Task: estimate the HSE06-D3(BJ)//r2SCAN+rVV10 result for the etch step (*O)HfF3 + HF(g) + H2O(g) → *OH + HfF4(g) + H2O(g) (HF breaking the last Hf-O back bond, with H2O as the proton's relay; once the site has reacted with 2 HF; Hf in place of the reacting Si atom; the site also has a dative bond to *OH) on hydroxylated α-cristobalite SiO₂(101) (4.9 OH/nm², single silanols) (1.63 nm² cell) (remark: the reference surface relaxed to a lower form).
Answer: computed band gap of the thin slab before the reaction step, including surface states 7.76 eV, E_HOMO − E_vac of the slab before reaction -9.44 eV, slab conduction band minimum (CBM) including surface states, relative to vacuum, before reaction -1.68 eV, computed electronic band gap of the thin slab model at the end of the step, including surface states, with any evolved gas removed 7.56 eV, position of the slab's highest occupied electronic level after the step and loss of any gaseous product (vacuum level set to zero) -8.88 eV and E_LUMO of the reacted slab (E_vac = 0, any gas product removed) -1.32 eV

Q: What does r2SCAN on HSE06 geometries give for nitrogen-site germanium (Ge(N)) in beta-silicon nitride (charge 0, spin 1/2, on the N site with 3 Si at a mean 1.73 Å, about C3h symmetry, nucleus: Si with 3 N at 1.71 to 1.73 Å and 1 Ge at 2.14 Å, 2.14 Å from the atom with the most spin, mean of 3 alike) (remark: this charge is never the stable one)?
A: The Voronoi atomic spin population ρ is 0.027 electrons.

Q: What does r2SCAN give for S at the asymmetric 52.2° grain boundary (3 -4 0)/(2 -11 10) (Σ75) in fcc Ir (lowest arrangement found, 3.61 solute atoms per nm²) (remark: not checked against measurements; the solute changed the boundary's structure)?
A: The average segregation energy per solute atom (reference: most stable site in bulk Ir, negative if bound) is -2.98 eV.

Task: estimate the LAK on r2SCAN geometries result for a Zn atom (bonded to 4 O; 3.56 Å from the defect) at an O vacancy holding two H (charge +2; as one H on metal and a hydroxyl; the missing O was bonded to 1 In, 1 Ga and 1 Zn; nearest metals Zn at 1.9 Å, In at 2.1 Å, Ga at 2.7 Å, Zn at 3.4 Å and Zn at 3.4 Å) in InGaZnO₄ in a low-density amorphous state at 5.53 g/cm³ (remark: such values missed their lab check; a learned potential made the glass).
Answer: ⁶⁷Zn quadrupolar coupling constant C_Q 29.1 MHz

Task: estimate the CCSD(T)//PBE0-D3(BJ) result for the gas-phase reaction HfF(OH)3 → HfF(OH)2 + OH (remark: not checked against measurements).
Answer: ΔH_diss(298 K) of the bond 549.3 kJ mol⁻¹

Task: estimate the r2SCAN+rVV10 result for wurtzite GaN with Ca on 16.7% of the cation sites and Ta on 8.33% of the cation sites (stress-free, one quasi-random Ga36Ca8Ta4N48 cell, single domain) (remark: not checked against measurements).
Answer: stiffness coefficient C11 262 GPa, stiffness coefficient C12 123 GPa, stiffness coefficient C13 107 GPa, stiffness coefficient C33 252 GPa and stiffness coefficient C44 66 GPa

Q: What does r2SCAN+rVV10 on rescaled rev-vdW-DF2 geometries give for substitutional C at the Co site 4.1 Å below the Al/Co-terminated CoAl(110) surface (C relaxes off the site) (remark: the same calculation in rev-vdW-DF2 missed its lab check on pure metals; the slab may have a lower magnetic state)?
A: The energy of substituting carbon from gaseous CH₄ less 2 H₂ for cobalt, with the removed atom going to ferromagnetic solid cobalt is 5.77 eV.

Q: What does r2SCAN+rVV10 give for germanium-site arsenic (As(Ge)) in rhombohedral germanium monotelluride?
A: The nearest-neighbour As–Te distance, charge state 0 is 2.79 angstrom and the off-center displacement of As (charge state 0) is 0.11 angstrom.

Q: What does r2SCAN+rVV10 give for the reaction [C5HF6O2]* + HfCp(NMe2)3 → NMe2* + [C5HF6O2]Hf(C5H5)(NMe2)2* (HfCp(NMe2)3 = (cyclopentadienyl)tris(dimethylamido)hafnium) at a full inhibitor layer of hexafluoroacetylacetone (enol) (bound by Hhfac → C5HO2F6* + ½ H2; 2.5 per nm²) on Ru (0001), bare (1.57 nm² cell) (remark: not checked against measurements; from a constrained structure, not a true saddle)?
A: The TS energy relative to separated reactants is 3.20 eV and the energy barrier with respect to the adsorbed state is 4.04 eV.

Task: estimate the RPBE//rev-vdW-DF2 result for the reaction MoH2Cp2(g) + 10 O2(g) → Mo(s) + 10 CO2(g) + 6 H2(g) (remark: this method missed its lab check, putting depositions too far uphill).
Answer: E_elec(products) − E_elec(reactants) -40.15 eV, reaction free energy at 200 °C with each gas at 1 bar -43.39 eV, reaction free energy at 300 °C with each gas at 1 bar -43.94 eV and reaction free energy at 400 °C with each gas at 1 bar -44.52 eV

Task: estimate the RPBE//rev-vdW-DF2 result for the reaction H2* + F* → HF* + H* on Si-terminated C54-TiSi2(111) (remark: not checked against measurements).
Answer: ΔrE for separately adsorbed species 0.81 eV

Task: estimate the transition-state theory on r2SCAN+rVV10 result for the reaction SiH3Cl(g) → SiH3* + Cl* (dissociative adsorption) at the two atoms of one dimer (bare Si and bare Si) on otherwise H-covered Si(001) with a (2×1) reconstruction (2.36 nm² cell) (remark: this method missed its lab check on barriers).
Answer: lg(r/s⁻¹) per free surface site, gas → TS, 1 Torr, 400 °C 3.2, lg(r/s⁻¹) per free surface site, gas → TS, 1 Torr, 600 °C 3.0, lg(r/s⁻¹) per free surface site, gas → TS, 1 Torr, 800 °C 2.8, lg(r/s⁻¹) per free surface site, gas → TS, 1 Torr, 1000 °C 2.8, log10 of the rate coefficient in s⁻¹ for crossing the barrier out of the adsorbed state at 400 °C 11.3 and log10 of the rate coefficient in s⁻¹ for crossing the barrier out of the adsorbed state at 600 °C 11.5

Task: estimate the HISS result for oxygen vacancy near the interface of (0001)-oriented GaN with Al₂O₃ (0.8 Å into the amorphous Al2O3 from interface 1, the Ga face, (0001), of GaN against Al2O3, total charge +1, reaction: H in the O vacancy → the vacancy + H on a nearby anion) (remark: one path at one site in one model; not checked against measurements).
Answer: ΔE‡ (forward) 2.60 eV

Task: estimate the r2SCAN+rVV10 result for HfO₂ (polar orthorhombic Pca2₁) doped with In on 6.25% of the cation sublattice and charge-balanced by vacancies on 1.56% of O sites ((001) film at +2% biaxial strain, one quasi-random Hf30In2O63 cell).
Answer: mean Born charge of indium 3.61 e, mean Born charge of hafnium 5.16 e and mean Born charge of oxygen -2.57 e

Q: What does rev-vdW-DF2//r2SCAN+rVV10 give for the reaction O-H* + HfI4 → O-HfI3* + HI at a full inhibitor layer of butanethiol (bound by BuSH + OH* → C4H9S* + H2O; 3.3 per nm²), less one molecule per cell, on a-HfO₂ (6.7 OH/nm²) (1.19 nm² cell) (remark: not checked against measurements; an unconfirmed saddle; one patch of a glass that a learned potential made)?
A: The TS energy relative to separated reactants is -0.64 eV, the energy barrier with respect to the adsorbed state is 0.68 eV and the ΔETS = ETS(with inhibitor) − ETS(without inhibitor), best site on each surface is 1.09 eV.

Task: estimate the r2SCAN+rVV10 result for a top Hf atom (originally bonded to 6 F) carrying 4 HCOO (the surface has 4 F fewer) on HfF₄(100) facet (1.52 nm² cell) (remark: a state may be metastable).
Answer: Bader charge q of the hafnium atom 2.94 e, total Bader charge on the ligands -2.69 e, outward displacement Δz of the hafnium atom 0.14 angstrom, d_min(Hf–surface) 2.08 angstrom and number of surface bonds retained by the Hf atom 5

Task: estimate the transition-state theory on rev-vdW-DF2//r2SCAN+rVV10 result for the reaction O-H* + Hf(MeCp)2Me2 → O-Hf(MeCp)2Me* + CH4 (Hf(MeCp)2Me2 = dimethylbis(methylcyclopentadienyl)hafnium) on a-TiO₂ (4.1 OH/nm²) (1.46 nm² cell, gas at 10 Pa) (remark: this method missed its lab check on sticking probabilities; one patch of a glass that a learned potential made).
Answer: log10 of net reaction events per site per second at 150 °C, disregarding competing reactions 4.1, log10 of net reaction events per site per second at 250 °C, disregarding competing reactions 4.0, log10 of net reaction events per site per second at 350 °C, disregarding competing reactions 3.4 and log10 of net reaction events per site per second at 450 °C, disregarding competing reactions 2.7

Q: What does rev-vdW-DF2//r2SCAN+rVV10 give for the reaction triazole → C2H3N3* (with its ring open; triazole = 1,2,4-triazole) on Cu (111), bare (0.88 nm² cell) (remark: not checked against measurements)?
A: The ΔEr for forming the adsorbed products from the non-interacting reactants, with the surface annealed is -0.82 eV.

Task: estimate the HSE06 ΔSCF result for an O atom (bonded to 3 Al at 1.76 to 2.08 Å; 5.2 Å into the amorphous Al2O3 from the interface) in a stack of Al₂O₃/In-terminated InAs(001) (remark: atoms' shifts narrowly missed their lab check; one small model of the interface).
Answer: ΔBE(O 1s) vs. the amorphous Al₂O₃ interior mean -0.83 eV

Q: What does a mean-field microkinetic model on rev-vdW-DF2 (worse than guessing on published processes) give for thermal atomic layer deposition of rhodium on Rh(111) from dicarbonyl(ethylcyclopentadienyl)rhodium with N₂O as the co-reactant (doses: 10 Pa for 2 s then 100 Pa for 10 s, with 5 s purges) (remark: this model missed its lab check; the model has no sink for the precursor's carbon, so any that stays limits growth; no growth of Rh, with solid C favoured; that may be false, as this functional puts deposition too far uphill)?
A: The net Rh growth per cycle at 100 °C is 0.00 atoms/nm².

Task: estimate the DD-PBE0 on r2SCAN+rVV10 geometries result for a perovskite cell of 4 SrTiO₃ units with co-substitution of 1 Sr by La and 1 Ti by Al (lowest arrangement found, (001) film clamped to the lattice of LaNiO3, space group P2) (remark: not checked against measurements; for one orientation of the dopants).
Answer: computed band gap 3.6 eV

Q: What does transition-state theory on r2SCAN+rVV10 with RPBE's prefactor give for a single Mo adatom on the Co(0001) surface whose outermost layer is one-quarter Ag (remark: not checked against measurements; functionals disagree on its spin; the added element's arrangement is assumed)?
A: The rate constant k_hop(25 °C) per path, easiest direction is 2.9 s⁻¹, the rate constant k_hop(100 °C) per path, easiest direction is 870 s⁻¹, the rate constant k_hop(250 °C) per path, easiest direction is 590000 s⁻¹ and the rate constant k_hop(400 °C) per path, easiest direction is 2.2e+07 s⁻¹.

Task: estimate the ωB97M-V//ωB97X-D3(BJ) result for the Cu(NH₃)⁺ + Cl + 2e⁻ channel in electron ionization of gaseous CuCl(NH₃) (remark: not checked against measurements).
Answer: thermochemical threshold Eth(0 K) 10.69 eV

Q: What does RPBE//r2SCAN+rVV10 give for H/Ni(100) with 25.0 H atoms nm⁻² adsorbed on the originally clean surface (0.96 nm² cell) (remark: a rebuilt layer, which a real surface needn't reach; its electronic state is in doubt; r2SCAN+rVV10 missed its lab check on level shifts)?
A: The electronic work function is 4.93 eV and the change in work function from the unmodified surface is 0.15 eV.